Calculated properties

Task: estimate the HSE06 result for LuPd2Ag in P4/mmm.
Answer: V/N 17.5 Å^3/atom

Q: What does SevenNet-l3i5 (machine-learned potential) give for the scandium nitride Sc2N in P-3m1 (remark: without LO-TO splitting)?
A: The highest phonon wavenumber at q = 0 (without LO–TO splitting) is 427 cm^-1.

Task: estimate the r2SCAN result for the Ca-Au compound Ca4Au in Pm-3m.
Answer: heat of formation -0.33 eV/atom

Task: estimate the PBEsol result for PtSi3C3Sn in Pm.
Answer: V/N 13.6 Å^3/atom